Simulation summary

According to DD-PBE0 on HSE06 geometries, B on Ga's site next to F on N's site in wurtzite GaN [P63mc] (charge +1, spin 1/2, about C1 symmetry, nucleus: Ga with 3 N at 1.91 to 1.92 Å and 1 F at 1.97 Å, 3.33 Å from the atom with the most spin) (remark: this charge is never the stable one) has a ⁶⁹Ga quadrupole coupling constant of 59.6 MHz and a ∫(ρ↑ − ρ↓) dV over the atom's Voronoi cell of 0.046 electrons.
At the r2SCAN on HSE06 geometries level, a Ga monovacancy paired with a substitutional Sn impurity at the Ga site in β-gallia [C2/m, #12] (charge 0, spin 1, on the Ga site with 4 O at a mean 1.84 Å and the Ga site with 4 O at a mean 1.84 Å, about C2h symmetry, nucleus: Ga with 6 O at 1.92 to 2.08 Å, 1.98 Å from the atom with the most spin, mean of 4 alike) shows a ⁶⁹Ga quadrupole coupling constant of 11.7 MHz and a ∫(ρ↑ − ρ↓) dV over the atom's Voronoi cell of -0.007 electrons.